First-principles data

- monoclinic zirconia, Ir substituting for Zr (Ir_Zr), charge -3, atom: Zr with 7 O at 2.09 to 2.29 Å and 1 Ir at 2.68 Å, 2.7 Å from the defect: DFT-r2SCAN Bader charge of Zr (ground state) 2.54 e, change in the Bader charge of Zr (from the perfect crystal) -0.12 e